Simulation summary

* Zr₂ZnC (space group R-3m): PET-MAD-S 1.6 (machine-learned potential) C44 67.05 GPa, Poisson's ratio (Voigt–Reuss–Hill average) 0.209, polycrystalline longitudinal sound velocity 5.475 km/s, transverse sound velocity vt of the polycrystalline aggregate 3.321 km/s, Debye temperature from elastic wave velocities 425.6 K
* BaMg₃C₄N₈ (space group R-3m): PET-OMAD-S (machine-learned potential) C44 13.32 GPa, maximum phonon frequency at Γ (simulation cell) 2072 cm⁻¹, Poisson's ratio (Voigt–Reuss–Hill average) 0.339
* InGa₄NAs₄ (space group R3m): DFT-PBEsol C44 35.39 GPa, Poisson's ratio (Voigt–Reuss–Hill average) 0.270, empirically estimated Vickers hardness 6.242 GPa, polycrystalline longitudinal sound velocity 4.856 km/s, transverse sound velocity vt of the polycrystalline aggregate 2.725 km/s, Debye temperature from elastic wave velocities 326.7 K
* Cs₂LiRhF₆ (space group P-3m1): PET-MAD-S 1.6 (machine-learned potential) C44 6.93 GPa, Poisson's ratio (Voigt–Reuss–Hill average) 0.304, polycrystalline longitudinal sound velocity 3.022 km/s, transverse sound velocity vt of the polycrystalline aggregate 1.603 km/s, Debye temperature from elastic wave velocities 206.7 K